Simulation summary

Calculations on B2 RhGa with DFT (r2SCAN) yield a calculated band gap of 0.00 eV. With DFT (r2SCAN), we obtain for Pb incorporated on the Ti sublattice in Al2 Ti1 in C2/m (1 in 18) a substitution energy of 3.87 eV. With r²SCAN+rVV10, we obtain for the (110) surface of MgTaNi2 in P4/mmm (4.3 Å film) a surface energy σ of 1.89 J/m². With MACE-MPA-0 (machine-learned potential), we obtain for Ag1 Cs1 S3 Te1 in P2_1/c a B0 of 16 GPa. With hybrid DFT (HSE06), we obtain for a (110)-oriented Hf1 Mo1 Nb2 surface in P4/mmm (9.1 Å film) (remark: doubtful: it includes the strain energy of another functional's geometry) a surface energy σ of 2.11 J/m². With r²SCAN+D3(BJ), we obtain for Pt2 S1 Se5 Sn1 in Cm an E_f of -0.46 eV per atom. Calculations on a (100)-oriented Ca2 Ga3 Ni2 surface in C2/m (13.4 Å film) with DFT (r2SCAN) yield a surface energy σ of 1.06 J/m². With DFT (PBEsol), we obtain for Cu2 Li1 S4 Sb1 in Pc a calculated density of 4.056 g cm⁻³, a mean nearest-neighbor separation of 2.294 Å, an a-axis lattice constant of 6.293 Å, a lattice parameter b of 6.610 Å, a length of lattice vector c of 9.816 Å and a cell angle beta (conventional cell) of 129.6 °. With DFT (PBEsol), we obtain for In substituting for Pb (next to 6 Te) in Pb3Sn3SeTe5 in P2/m (1 in 6) a substitution energy of 0.31 eV. With DFT (r2SCAN), we obtain for Cu1 Hf1 Pd1 Si2 in I-4m2 an a-axis lattice constant of 3.778 Å, a length of lattice vector c of 10.36 Å, a calculated density of 9.086 g cm⁻³, a mean nearest-neighbor separation of 2.442 Å and a minimum atomic pair distance r_min of 2.267 Å. With DFT (r2SCAN), we obtain for a neutral Zn antisite on the Pt site in Nb1 Pt1 Rh1 Zn1 in I-4m2 (32-atom cell) a density of states N(E) averaged over approximately EF ± 0.4 eV of 0.449 states/eV per atom. Calculations on a neutral missing As atom in As1 B4 P2 Sb1 in P-4m2 (32-atom cell) with DFT (PBEsol) yield a total spin magnetic moment of the cell of 0.998 μ_B and a highest spin moment of any atom of 0.095 μ_B. With hybrid DFT (HSE06), we obtain for Ca2Pd3 in P4/mbm a calculated band gap of 0.00 eV. With TM, we obtain for the (010) surface of LaTaN2O in P21/m (7.8 Å film) an ionisation energy of 4.22 eV. Calculations on a neutral missing Pd atom in Ca1 O3 Pd1 in P6_322 (30-atom cell) with DFT (PBEsol) yield a calculated largest eigenvalue gap in the neighborhood of the Fermi level of 1.470 eV and a calculated HOMO-LUMO gap of 0.000 eV. With PBEsol+DMFT, we obtain for the (100) surface of Lu2Ni2In in P4/mbm (3.6 Å film) a largest persistent d-electron local moment in the paramagnet of 0.041 μ_B, a max. d-shell μ_inst of 0.990 μ_B and a quasiparticle mass enhancement factor m*/mb of 1.101. Calculations on Zn incorporated on the Hg sublattice in Ag1 Al1 Hg2 Se4 in I-42m (1 in 8) with DFT (r2SCAN) yield an a-axis lattice constant of 6.062 Å, a length of lattice vector c of 11.56 Å, a mean dopant-site bond length (CN = 4) of 2.478 Å and a lattice volume change on a per-atom basis of -1.723 %. Calculations on a (010) film of Ba3In2Bi4 (about 7 Å thick (on the ordered crystal's own axes), with Tl for the outermost In) with DFT (r2SCAN) yield a calculated band gap of 0.00 eV. With DFT (r2SCAN), we obtain for Ag3 Se8 Sn1 Y3 in R-3m a calculated largest eigenvalue gap in the neighborhood of the Fermi level of 0.723 eV and a calculated HOMO-LUMO gap of 0.021 eV. Calculations on Sc incorporated on the La sublattice in Fe1 La2 Li1 O6 in R-3 (1 in 8) with DFT (PBEsol) (remark: not the ground state) yield a total spin magnetic moment of the cell of 12 μ_B and a highest spin moment of any atom of 2.214 μ_B. Calculations on B1 Cu1 Hg2 S2 Se2 in P1 with HSEsol yield a calculated band gap of 0.82 eV. Calculations on a (001)-oriented Ir1 Ni2 surface in I4/mmm (5.1 Å film) with hybrid DFT (HSE06) (remark: doubtful: it includes the strain energy of another functional's geometry) yield a surface energy σ of 2.29 J/m². With DFT (r2SCAN), we obtain for Sb incorporated on the Si sublattice in Au1 La1 Si1 Zn2 in C2 (1 in 5) an a-axis lattice constant of 6.094 Å, a lattice parameter b of 10.72 Å, a length of lattice vector c of 4.290 Å, a mean dopant-site bond length (CN = 5) of 2.786 Å and a lattice volume change on a per-atom basis of 2.730 %. Calculations on a neutral missing B atom in B6 Nb2 Sc1 in P-31m (54-atom cell, from the pure elements) with hybrid DFT (HSE06) (remark: doubtful: it includes the strain energy of another functional's geometry) yield an E_form of 1.77 eV.